| Crystal | Symmetry | Case | Functional | Cohesive energy [eV per atom] | measured |
|---|---|---|---|---|---|
| FeGe2 | I4/mcm | - | r²SCAN | 4.04 | - |
| BiCu3O2(SeO3)2Cl | Pmmn | - | r2SCAN+rVV10 | 3.94 | - |
| cubic EuB6 | Pm-3m | - | r2SCAN+rVV10 | 6.30 | - |
| chalcopyrite MgSiP2 | I-42d | - | r2SCAN+rVV10 | 3.95 | - |
| monoclinic Na3AlF6 | P2_1/c | - | r²SCAN | 4.61 | - |
| zinc blende InAs | F-43m | - | r2SCAN+rVV10 | 3.21 | cohesive energy 145 kcal/mol |
| rock salt SrS | - | - | r²SCAN | 4.83 | cohesive energy 218.4 kcal/mol (experimental atomization energy per formula unit) |
| triclinic NbI5 | P-1 | - | r²SCAN | 2.66 | - |
| Heusler Co2TiSi | - | - | r²SCAN | 5.39 | - |
| K2CrO4 | Pnma | on the r2SCAN structure | diffusion Monte Carlo | 4.17 | - |
| antiferroelectric orthorhombic NaNbO3 | Pbcm | - | r²SCAN | 5.95 | - |
| matlockite-type BiOI | - | - | r²SCAN | 3.17 | - |
| cubic K2Te | Fm-3m | - | r²SCAN | 2.55 | cohesive energy 2.52 eV per atom (heats of formation) |
| hP12-WB2 | P63/mmc | - | r²SCAN | 7.12 | - |
| tetragonal IrO2 | P4_2/mnm | - | r²SCAN | 5.22 | cohesive energy 4.6736 eV per atom (tetragonal, 0 K) |
| trigonal CaI2 | P-3m1 | - | r2SCAN+rVV10 | 3.56 | cohesive energy 224.7 kcal/mol |
| orthorhombic Be2(BO3)(OH) | Pbca | - | r2SCAN+rVV10 | 6.04 | - |
| YbAs | Fm-3m | - | r²SCAN | 3.85 | - |
| 1T-TiS2 | - | - | r2SCAN+rVV10 | 5.20 | cohesive energy 4.94 eV per atom (heats of formation) |
| orthorhombic Sr4V2O4(Se2O5)(SeO3)4 | Fdd2 | - | r²SCAN | 4.67 | - |
| C40 TaSi2 | P6_422 | - | r²SCAN | 6.22 | - |
| monoclinic NaH3Se2O6 | P2_1/c | - | r²SCAN | 3.58 | - |
| O'3-NaNiO2 | C2/m | - | r²SCAN | 4.25 | - |
| Ni2Mo3O8 | P63mc | - | r2SCAN+rVV10 | 5.75 | - |
| LiGdF4 | I41/a | - | r²SCAN | 5.51 | - |
| Na2SiO3 | Cmc21 | - | r2SCAN+rVV10 | 5.19 | - |
| orthorhombic Sr2SnS3F2 | Pnma | - | r²SCAN | 4.59 | - |
| cubic Fe3Si | Fm-3m | - | r2SCAN+rVV10 | 5.12 | - |
| cubic Cu | Fm-3m | - | r2SCAN+rVV10 | 4.13 | cohesive energy 336 kJ/mol (0 K) |
| half-Heusler MnPtSn | - | - | r²SCAN | 4.59 | - |
| monazite LaPO4 | - | geometry: r2SCAN | diffusion Monte Carlo | 6.52 | - |
| zincospiroffite (Zn2Te3O8) | - | - | r²SCAN | 3.78 | - |